Computed values

Formula; Symmetry; System; Theory; Surface energy γ [J/m²]
(010)-oriented ordered Sc0.6In0.2Al0.2N surface; Imm2; slab thickness = 4.5 Å; DFT-PBE; 0.91
SbTiO3; R3m; (11-20) surface, 5.6 Å film; DFT (r2SCAN); 0.14